crystal	case	method	remark	result
pristine Si(001)(2×1)	band of the Sn-H stretch of SnH bonded to three Si (one mode per cell) at the reacting site after the step GeH4(g) → GeH3* + H* (at the two atoms of one dimer (bare Si and bare Sn)), A_cell = 2.4 nm²	PBEsol	the product may have lower forms	mean bond length ⟨r⟩ of the stretching bonds 1.721 Å
gaseous SiCpCl	name: chloro(cyclopentadienyl)silicon	binary-encounter-Bethe (BEB) theory on G0W0 levels//ωB97X-D3(BJ)	not checked against measurements	electron energy at the ionization cross section maximum 66 eV
m-zirconium(IV) oxide	Y–Ge complex (Y_Zr–Ge_Zr), charge 0, spin 1/2, about C1 symmetry, nucleus: O with 1 Ge at 1.87 Å, 1 Zr at 2.19 Å and 1 Y at 2.59 Å, 2.2 Å from the atom with the most spin	HSE06	a lower, rearranged state exists	¹⁷O A_iso -53.5 MHz; ¹⁷O dipolar hyperfine coupling T (A∥ = a_iso + 2T) -71.2 MHz; e²qQ/h for ¹⁷O 8.11 MHz; asymmetry parameter of the electric-field-gradient (EFG) tensor 0.47; integrated spin magnetization in the atom's Voronoi volume 0.445 electrons; PAW-sphere s spin population of the atom 0.010 electrons
the gas-phase oxidative addition Rh(Me-amd)(CO) + H2S → RhH(Me-amd)(SH)(CO)	Me-amd: N,N'-dimethylacetamidinate	ωB97X-D3(BJ)	-	r(S···H) in the product (cleaved bond) 2.93 Å; residual S···H Mayer bond order in the product after cleavage of that bond 0.03; length of the newly formed Rh–S bond in the product 2.28 Å; Rh-S Mayer BO (bond formed, product) 1.01; length of the newly formed Rh–H bond in the product 1.49 Å; Rh-H Mayer BO (bond formed, product) 0.94